DFT results

| Formula | Symmetry | System | Theory | Remark | Result | measured |
|---|---|---|---|---|---|---|
| Rb$_{2}$Al$_{2}$As$_{2}$O$_{7}$ | Imm2, No. 44 | N-for-O substitution (3-fold site), 14.3% N doping | r2SCAN+D3(BJ) | - | total spin moment per cell 1 μB; largest on-site spin moment 0.566 μB | - |
| Sc4Al3N7 | Immm | C substituting for N (next to 6 Al), 14.3% C | DFT-PBE | doubtful | total spin moment per cell 0.259 μB; largest on-site spin moment 0.112 μB | - |
| NaTmO$_{2}$(001) surface | I4$_{1}$/amd, No. 141 | 5.1 Å thick film | DFT-PBE | - | conduction band minimum below the vacuum level 3.79 eV | - |
| ordered In$_{0.5}$Ga$_{0.5}$P(11$\bar{2}$0) surface | P3m1, No. 156 | 8.0 Å thick film | HSE06@PBE | - | calculated bandgap energy 2.34 eV | bulk In0.5Ga0.5P (alloy, F-43m): band gap = 1.85 eV (direct) |
| NbMoSe$_{2}$S$_{2}$ | P3m1, No. 156 | - | SCAN | - | density of states within about 0.4 eV of the Fermi energy 0.370 states/eV per atom | - |
| ordered InP$_{0.8}$As$_{0.2}$(100) surface | Imm2, No. 44 | 6.4 Å thick film | DFT-PBE | - | conduction band minimum below the vacuum level 4.46 eV | - |
| TiSiO$_{4}$ | Cmmm, No. 65 | - | rigid-ion Morse (force field) | - | lowest Γ-point phonon frequency excluding acoustic modes (imaginary reported as negative) 39.21 cm⁻¹ | - |
| Ca$_{2}$AsCl | P3m1, No. 156 | Cu-for-Ca substitution (6-fold site), ε$_{biaxial}$ = +1.5%, strain plane (0001) in the ordered-cell basis, doping level 1/18 | DFT-PBE | - | largest on-site spin moment 0.158 μB | - |
| Al$_{3}$P$_{2}$As | Imm2, No. 44 | - | DFT (LDA) | doubtful | electron band mass 0.31 m₀ | - |
| Cu$_{2}$InAlO$_{4}$(010) surface | C2/m, No. 12 | 7.6 Å thick film | SevenNet-0 (machine-learned potential) | - | E$_{surf}$ 0.69 J/m² | - |
| Ba$_{2}$SrTi$_{3}$O$_{9}$ | P4mm, No. 99 | neutral Ti monovacancy (site 3 of 3), periodic cell with 30 atoms | DFT-PBEsol | - | average outward displacement of the defect's nearest neighbors 0.140 angstrom; maximum host-atom displacement 0.297 angstrom | - |
| FeCo2NiB2 | Fmm2 | (110) surface, 7.2 Å film | optB86b-vdW | doubtful: it includes the strain energy of another functional's geometry | E$_{surf}$ 2.85 J/m² | - |
| Pd$_{2}$Ni$_{3}$(100) surface | C2/m, No. 12 | 11.2 Å thick film | DFT (LDA) | - | calculated bandgap energy 0.00 eV | - |
| ordered Hf$_{0.5}$Zr$_{0.5}$C | P4/mmm, No. 123 | - | DFT-PBE | - | density of states within about 0.2 eV of the Fermi energy 0.136 states/eV per atom | - |
| Cd$_{3}$S$_{2}$Se | C2/m, No. 12 | - | optB88-vdW | doubtful: the gap is so narrow that the bands may be crossed or inverted | calculated bandgap energy 0.14 eV | - |
| IrPt$_{3}$ | Pm$\bar{3}$m, No. 221 | - | DFT-PBE | - | V/N 15.3 Å3/atom | - |
| SnP$_{3}$ | R$\bar{3}$m, No. 166 | - | RPBE+D3 | - | density of states within about 0.4 eV of the Fermi energy 0.221 states/eV per atom | - |
| YScInN$_{3}$(010) surface | Imm2, No. 44 | 9.5 Å thick film | DFT-PBE | - | E$_{vac}$ − E$_{VBM}$ 3.88 eV | - |
| Co$_{4}$Pd | Immm, No. 71 | - | DFT-PBE | - | lattice constant a 2.586 angstrom; cell length b 3.532 angstrom; c 13.02 angstrom; density ρ 9.556 g/cc; mean distance to the closest neighbouring atom 2.440 angstrom; smallest interatomic separation 2.404 angstrom | - |
| Zn$_{2}$GeSiN$_{4}$ | Pc, No. 7 | - | DFT-PBEsol | doubtful: it includes the strain energy of another functional's geometry | ΔE$_{f}$ -0.58 eV/atom | - |
| AlN(11$\bar{2}$0) surface | - | 9.3 Å thick film | PBE+D2 | doubtful: it includes the strain energy of another functional's geometry | E$_{surf}$ 2.68 J/m² | - |
| MgMnS2 | Pm | neutral Cu interstitial, 32-atom cell, from the pure elements | SevenNet-0 (machine-learned potential) | - | defect formation enthalpy ΔH$_{f}$ 0.96 eV | - |
| WC-type NbN | - | O-for-N substitution, +1.5% biaxial strain in the (0001) plane, 1/18 doping | DFT-PBE | - | lattice constant a 2.999 angstrom; c 2.874 angstrom; average nearest-neighbor distance at the 6-coordinate dopant site 2.274 angstrom; per-atom volume change ΔV/V$_{0}$ 0.162 % | - |
| 1T-SnSe2 | P-3m1 | sheet, 2 layers | PBE+D3(BJ) | - | conduction band minimum below the vacuum level 5.29 eV | SnSe2 (P-3m1): electron affinity = 5.18 eV (n-type) |
| Sc2CS | R3m | neutral Sc vacancy (13-fold site), 28-atom cell, from the pure elements | MACE-MPA-0 (machine-learned potential) | - | defect formation enthalpy ΔH$_{f}$ 3.65 eV | - |
| In$_{2}$GaSb$_{3}$(100) surface | I$\bar{4}$m2, No. 119 | 9.0 Å thick film | DFT-PBEsol | - | mean distance to the closest neighbouring atom 2.736 angstrom; height difference between the highest and lowest nuclei in the film 7.452 angstrom; smallest interatomic separation 2.639 angstrom | - |
| LaPd$_{2}$Sb$_{2}$(100) surface | P4/nmm, No. 129 | 7.0 Å thick film | DFT-PBEsol | - | electron work function 4.15 eV | - |
| BaSrTi$_{2}$O$_{6}$ | Amm2, No. 38 | N-for-O substitution (site 1 of 4), substitution level 1/18 | DFT-PBE | - | total spin moment per cell 1 μB; largest on-site spin moment 0.804 μB | - |
| Fe$_{3}$Co | Cmmm, No. 65 | - | EAM (force field) | - | V/N 11.5 Å3/atom | - |
| NaAgO$_{2}$(100) surface | C2/m, No. 12 | 8.4 Å thick film | DFT-PBEsol | - | mean distance to the closest neighbouring atom 2.091 angstrom; height difference between the highest and lowest nuclei in the film 6.157 angstrom; smallest interatomic separation 1.996 angstrom | - |
| Cs$_{2}$SnPbCl$_{6}$ | P4/mmm, No. 123 | - | DFT-PBEsol | - | V/N 34.5 Å3/atom | - |
| ordered Sn$_{0.25}$Si$_{0.75}$(11$\bar{2}$0) surface | R3m, No. 160 | 8.1 Å film with H-terminated surfaces | rVV10 | - | calculated minimum direct band gap 1.205 eV | - |